Simulation summary

r²SCAN+rVV10 gives trigonal CdMg₂O₃ [P3̄m1] a formation energy per atom of -2.42 eV per atom. r²SCAN gives the (100) surface of La2Pd2Ge [C2/c] an electron work function of 2.51 eV. BEEF-vdW predicts that hexagonal PbPdY [P6̄2m] has an average volume per atom of 23.6 Å³ per atom. r²SCAN gives tetragonal CuMg₂Sc₂ [I4/mmm] a magnetic moment per atom of 0.00 μ_B/atom. r²SCAN+rVV10 gives the (211) face of pyrochlore Ta₂Cd₂O₇ (remark: a learned potential puts a cut that couldn't be used 0.13 J/m² lower) an EA (semi-local DFT) of 3.92 eV and an ionisation energy I at the semilocal level of 6.53 eV. HSE06 gives monoclinic HfMn₈Ca₈Si₇O₃₂ [Cm] a magnetic moment per atom of 0.00 μ_B/atom. r²SCAN+rVV10 predicts that the (101̄) face of monoclinic Cs₂Sb₃Te₆ [C2/m] has a surface energy σ of 0.24 J m-2. r²SCAN gives hexagonal Fe₃Sc₂Si [P6₃/mmc] a formation energy per atom of -0.43 eV per atom. r²SCAN gives perovskite FeYO₃ an energy to create one oxygen vacancy on a crystal facet of 3.31 eV. r²SCAN gives the (101̄) face of monoclinic LaSr₂SbO₆ [P2₁/c] a surface energy σ of 1.06 J m-2. r²SCAN predicts that a neutral N vacancy in SrWN3 [C2/m] has a total magnetic moment change ΔM upon vacancy formation of 1 Bohr magnetons. Measurements on CoAl (Pm-3m) find a formation enthalpy of -26.4 kcal/mol (CsCl type). r²SCAN gives B2 CoAl [Pm-3m] a formation energy per atom of -0.54 eV per atom.